Compound & Space group & System & Method & Remark & Result \\
\hline
YAlN2 (yttrium aluminum nitride) & P3m1 & - & PBEsol & - & lattice constant a 3.453 Å; lattice constant c 16.29 Å; density 4.261 g/cm³; mean distance to the nearest neighbour 1.993 Å; mean distance from Al to its 4 nearest neighbours 2.002 Å \\
AsIn5P2Sb2 & Cm & neutral indium vacancy (V(In)) (next to 1 As and 3 Sb), periodic cell with 30 atoms & HSE06+D3(BJ)-ATM & doubtful & net spin moment of the cell 0.500 μB; largest spin moment on one atom 0.068 μB \\
Ba2PCl & R-3m & (11-20) surface, 11.4 Å film & HSE06@PBE & - & electron affinity 1.92 eV \\
ScCuSi (scandium copper silicide) & P31m & neutral copper antisite on the scandium site (Cu(Sc)), periodic cell with 27 atoms & LDA & - & density of states within about 0.4 eV of the Fermi level 0.332 states/eV per atom \\